When monoclinic AcY2Tl3Te6 (C2/m, monoclinic) is calculated with r²SCAN, the heat of formation is -1.29 eV/atom.
When CsRbNaAlH6 (F-43m) is calculated with PBEsol+D3(BJ) (remark: doubtful: it includes the strain energy of another functional's geometry), the heat of formation is -0.34 eV/atom.